| Crystal | Symmetry | System | Method | ω at 50% κ<sub>ph</sub> accumulation (100 nm grains) [cm^-1] | ω at 90% κ<sub>ph</sub> accumulation (100 nm grains) [cm^-1] |
|---|---|---|---|---|---|
| CuNiFe<sub>4</sub>O<sub>8</sub> | C2/m | at 300 K | r2SCAN+U | 101 | 246 |